DFT results

ωB97M-V//ωB97X-D3(BJ) predicts that the gas-phase dissociation CF3C≡CF⁻ → C3F3 + F⁻ (parent molecule: tetrafluoropropyne) (remark: not checked against measurements) has an energy change on dissociation at 0 K of 2.44 eV.